Calculated properties

Within LAK with a full core hole on r2SCAN geometries, an O atom (neighbours Ga at 1.79 Å (which has 4 O), Zn at 2.01 Å (5 O), In at 2.06 Å (6 O)) in non-crystalline InGaZnO4 formed by cooling at 270 kelvin per picosecond (undefected host, quenched structure no. 8, broadening width 1 eV, energies corrected to reproduce the experimental peak in ZnO) (remark: such values missed their lab check; a learned potential made the glass) is found to have an onset of the O K-edge absorption (where the cross-section reaches 0.25 Mb) of 531.69 eV, a centroid of the O K-edge absorption (over 528 to 548 eV) of 538.57 eV, a peak energy of the O K-edge absorption (1st of 3 peaks) of 534.1 eV, a peak energy of the O K-edge absorption (2nd of 3 peaks) of 539.6 eV and a peak energy of the O K-edge absorption (3rd of 3 peaks) of 542.0 eV.